{"formula": "Sc5Ti3N8", "sg": "R-3m", "xc": "DFT-r2SCAN", "density [g cm⁻³]": 4.73, "energy relative to the most stable decomposition products [meV/atom]": 4, "cohesive energy (E_coh) [eV atom⁻¹]": 6.62, "Fermi-level density of states [per eV per atom]": 0.27}
{"formula": "CaLaMgSbO6", "sg": "Pc", "case": "no spin", "xc": "DFT-r2SCAN", "density [g cm⁻³]": 5.68, "cohesive energy (E_coh) [eV atom⁻¹]": 5.58}
{"formula": "RbVF3", "sg": "Pm-3m", "xc": "r2SCAN+U", "density [g cm⁻³]": 4.37, "energy relative to the most stable decomposition products [meV/atom]": -25}
{"formula": "Hf2Fe7", "sg": "C2/m", "xc": "DFT-r2SCAN", "density [g cm⁻³]": 10.07, "energy relative to the most stable decomposition products [meV/atom]": 32, "cohesive energy (E_coh) [eV atom⁻¹]": 5.18, "Fermi-level density of states [per eV per atom]": 0.54}
{"formula": "cubic double perovskite Ba2YBiO6", "xc": "DFT-r2SCAN", "density [g cm⁻³]": 6.97, "energy relative to the most stable decomposition products [meV/atom]": 7, "cohesive energy (E_coh) [eV atom⁻¹]": 5.42}
{"formula": "Ba5Sb4", "sg": "Cmce", "xc": "DFT-r2SCAN", "density [g cm⁻³]": 5.21, "energy relative to the most stable decomposition products [meV/atom]": -38, "cohesive energy (E_coh) [eV atom⁻¹]": 3.58, "observed": "Ba5Sb4 (Gd5Si4 type, Pnma): density = 5.37 g/cm³ (X-ray density, X-ray diffraction)"}
{"formula": "ordered MgSe0.2S0.8", "sg": "I4/mmm", "xc": "r2SCAN+rVV10", "density [g cm⁻³]": 3.02, "energy relative to the most stable decomposition products [meV/atom]": 11, "cohesive energy (E_coh) [eV atom⁻¹]": 4.05}
{"formula": "GaHf3N2", "sg": "P63/mmc", "xc": "DFT-r2SCAN", "density [g cm⁻³]": 12.37, "energy relative to the most stable decomposition products [meV/atom]": 67, "cohesive energy (E_coh) [eV atom⁻¹]": 6.66, "Fermi-level density of states [per eV per atom]": 0.48}
{"formula": "Sc2SnN", "sg": "P63/mmc", "xc": "r2SCAN+rVV10", "density [g cm⁻³]": 5.51, "cohesive energy (E_coh) [eV atom⁻¹]": 5.64, "Fermi-level density of states [per eV per atom]": 0.29}
{"formula": "Mn4OF6", "sg": "P42/nmc", "xc": "r2SCAN+U", "density [g cm⁻³]": 4.39, "energy relative to the most stable decomposition products [meV/atom]": 4}
{"formula": "TbOsB2", "sg": "Pnma", "xc": "DFT-r2SCAN", "density [g cm⁻³]": 12.31, "energy relative to the most stable decomposition products [meV/atom]": -7, "Fermi-level density of states [per eV per atom]": 0.38}
{"formula": "LiV3O3F7", "sg": "P1", "xc": "r2SCAN+U", "density [g cm⁻³]": 3.39}
{"formula": "Rb3Mg2H7", "sg": "I4/mmm", "xc": "DFT-r2SCAN", "density [g cm⁻³]": 2.73, "energy relative to the most stable decomposition products [meV/atom]": 4, "cohesive energy (E_coh) [eV atom⁻¹]": 2.16}
{"formula": "Ba3Ti3O6(BO3)2", "sg": "P31m", "case": "no spin", "xc": "DFT-r2SCAN", "density [g cm⁻³]": 4.95, "cohesive energy (E_coh) [eV atom⁻¹]": 6.55}
{"formula": "LaZnAl", "sg": "C2/m", "xc": "DFT-r2SCAN", "density [g cm⁻³]": 5.55, "energy relative to the most stable decomposition products [meV/atom]": 2, "Fermi-level density of states [per eV per atom]": 0.36}
{"formula": "CuCrSnSe4", "sg": "Imma", "xc": "DFT-r2SCAN", "density [g cm⁻³]": 5.91, "energy relative to the most stable decomposition products [meV/atom]": -18, "cohesive energy (E_coh) [eV atom⁻¹]": 3.53, "observed": "CuCrSnSe4 (cubic, Fd-3m): density = 5.962 g/cm³ (X-ray density)"}
{"formula": "Ag2HgGeSe4", "sg": "P1", "xc": "r2SCAN+rVV10", "density [g cm⁻³]": 6.60, "energy relative to the most stable decomposition products [meV/atom]": 11, "cohesive energy (E_coh) [eV atom⁻¹]": 2.97}
{"formula": "TiRu3Be8", "sg": "P3m1", "xc": "DFT-r2SCAN", "density [g cm⁻³]": 6.06, "energy relative to the most stable decomposition products [meV/atom]": 43, "cohesive energy (E_coh) [eV atom⁻¹]": 4.96, "Fermi-level density of states [per eV per atom]": 0.39}
{"formula": "TlSeS", "sg": "C2/c", "xc": "r2SCAN+rVV10", "density [g cm⁻³]": 6.31, "energy relative to the most stable decomposition products [meV/atom]": 55, "cohesive energy (E_coh) [eV atom⁻¹]": 2.88}
{"formula": "Co3Os", "sg": "P-6m2", "xc": "DFT-r2SCAN", "density [g cm⁻³]": 12.94, "energy relative to the most stable decomposition products [meV/atom]": 173, "cohesive energy (E_coh) [eV atom⁻¹]": 5.40, "Fermi-level density of states [per eV per atom]": 0.62}
{"formula": "SrLaIn", "sg": "Pnma", "xc": "DFT-r2SCAN", "density [g cm⁻³]": 5.40, "energy relative to the most stable decomposition products [meV/atom]": -26, "cohesive energy (E_coh) [eV atom⁻¹]": 3.21, "Fermi-level density of states [per eV per atom]": 0.10}
{"formula": "LaCu4Si3", "sg": "P4/mmm", "xc": "DFT-r2SCAN", "density [g cm⁻³]": 6.28, "energy relative to the most stable decomposition products [meV/atom]": 69, "cohesive energy (E_coh) [eV atom⁻¹]": 4.55, "Fermi-level density of states [per eV per atom]": 0.35}
{"formula": "Th4CS3", "sg": "Cmmm", "xc": "DFT-r2SCAN", "density [g cm⁻³]": 9.53, "energy relative to the most stable decomposition products [meV/atom]": 21, "cohesive energy (E_coh) [eV atom⁻¹]": 6.72, "Fermi-level density of states [per eV per atom]": 0.60}
{"formula": "Sc4C3", "sg": "I-43d", "xc": "DFT-r2SCAN", "density [g cm⁻³]": 3.84, "energy relative to the most stable decomposition products [meV/atom]": -46, "cohesive energy (E_coh) [eV atom⁻¹]": 6.21}